DFT results

Gd2YNiPt2Sn3 (Amm2) | r2SCAN meta-GGA | nearest-neighbour Ni–Sn distance 2.70 Å | nearest-neighbour Pt–Sn distance 2.87 Å | nearest-neighbour Y–Pt distance 3.00 Å | nearest-neighbour Gd–Pt distance 3.01 Å
C16H19OP (Pc) | r2SCAN+rVV10 | m*_DOS (electrons) 2.8 m0 | electron effective density of states (Nc) at 300 K 1.2e+20 cm⁻³ | gap to the next-higher conduction band 0.17 eV | effective mass of holes 12 m0 | effective hole mass for density of states calculations 8.0 m0 | effective density of states at the valence band edge at 300 K 5.6e+20 cm⁻³